Calculated properties

Ni3Fe [R-3m, no. 166] (at 6 GPa) was studied in DFT-PBEsol, where its net moment equals 1.04 μB/atom. As measured, Ni3Fe (Cu3Au type, Pm-3m) at ambient pressure has a saturation moment per atom of 1.2 μB (0 K, ordered state).
Within WC, a sheet of VMoSeTe3 is found to have a net moment of 0.16 μB/atom.